The (110) surface plane of NaCl-type hafnium carbide (9.9 Å thick film) was studied in DFT (PBE), where its E_surf equals 3.58 J/m2. When HfC (phase not stated) is measured, the mean surface energy is 2.13 J/m² (1723 K, multiphase equilibrium).
Within DFT (PBEsol), Ba2N (space group R-3m) is found to have an average DOS within approximately ±0.2 eV of the Fermi level of 0.664 states/eV per atom and an average electron speed at the Fermi level of 2.785 10⁵ m/s.
Within DFT (PBEsol), ScInN2 (space group R-3m) (remark: doubtful: it includes the strain energy of another functional's geometry) is found to have a formation energy per atom of -0.93 eV per atom.
Sb substituting for Sn in GeSiCSn (space group P3m1) (1 in 9) was studied in DFT (PBEsol), where its unit cell dimension a equals 3.721 Å, its c lattice constant equals 6.160 Å, its mean dopant–neighbour distance over the 3 closest atoms equals 2.278 Å and its change in average atomic volume equals 0.663 %.
Within DFT-LDA, the (0001) surface plane of beta-silicon nitride (space group P63/m, #176) (7.3 Å thick film) is found to have an E_vac − E_CBM of 4.18 eV. In the lab, Si3N4 (amorphous) shows an electron affinity of 2.1 eV.
BaPbHf2O6 (space group I4mm, #107) was studied in DFT-LDA, where its formation energy per atom equals -3.37 eV per atom.
In4As2PSb (space group P-42m, #111) was studied in PET-MAD-S 1.6 (machine-learned potential), where its Voigt–Reuss–Hill shear modulus equals 23.69 GPa, its E_Hill equals 62.02 GPa, its highest zone-center phonon frequency of the computed cell equals 284.2 cm-1, its formation energy referenced to the P-43m phases of In4P3Sb and In4As3Sb equals 0.441 meV atom⁻¹, its polycrystalline Poisson's ratio ν (Hill average) equals 0.309 and its empirical-model Hv equals 3.577 GPa.
Within DFT (PBE), a sheet of SnGeC2 is found to have an IP of 4.66 eV.